Computed values

## Sn₂S₂SeTe (space group P3m1, No. 156), on the lattice of Ti2S2SeTe
HSE06 hybrid DFT results
N(E) within ~0.2 eV of E_F: 0.278 states/eV per atom

## Ba₂RuSnO₆ (space group P4/mmm, No. 123)
DFT (PBEsol) results
lowest ω_opt(Γ) (< 0 if imaginary): 92.41 cm-1

## Sc6Co3IrSn2 (space group I4mm)
SevenNet-0 (machine-learned potential) results
bulk modulus: 106 GPa

## Zn₂SnSe₄ (space group I-4, No. 82)
HSE06 hybrid DFT results
theoretical band gap E_g: 1.80 eV

## MoAl₄ (space group R-3m, No. 166)
MACE-MPA-0 (machine-learned potential) results
average volume per atom: 16.0 Å^3/atom

## MgAg₂PbS₄ (space group P-42m, No. 111)
DFT (PBEsol) results
ΔE_f: -0.41 eV atom⁻¹

## TaVGe (space group P4/nmm, No. 129)
PET-OMAD-S (machine-learned potential) results
remark: doubtful: the cell is unstable against strain in DFT
C11: 211.0 GPa
C12: 225.0 GPa
C13: 123.3 GPa
C33: 336.5 GPa
C44: 50.58 GPa

## BeZn₄S₅ (space group I-4m2, No. 119)
HSE06 hybrid DFT results
theoretical band gap E_g: 3.77 eV

## Ba2Pd (space group I4/mmm)
MACE-MPA-0 (machine-learned potential) results
average volume per atom: 41.5 Å^3/atom

## HfFeIrIn (space group F-43m, No. 216)
TM results
N(E) within ~0.2 eV of E_F: 0.185 states/eV per atom
mean Fermi velocity ⟨v_F⟩: 2.231 10⁵ m/s

## SrCuIn (space group C2/m, No. 12), on the lattice of SrAgIn
HISS results
theoretical band gap E_g: 0.00 eV

## SrGeSSe (space group P4/mmm, No. 123)
DFT-LDA results
electron effective mass: 0.15 mₑ

## Mg₄ZnO₅ (space group I4/mmm, No. 139), at 12 GPa
PET-OMat-S (machine-learned potential) results
average volume per atom: 9.1 Å^3/atom

## Mn₃N (space group P6₃22, No. 182)
r2SCAN+rVV10 results
remark: not the ground state
magnetic moment: 2.29 μB per atom

## Pb₂TeBr₂ (space group R-3m, No. 166)
r2SCAN+rVV10+SOC results
ΔE_f: -0.82 eV atom⁻¹

## WTiAl₁₀ (space group P312, No. 149)
DFT (PBEsol) results
bulk modulus: 114 GPa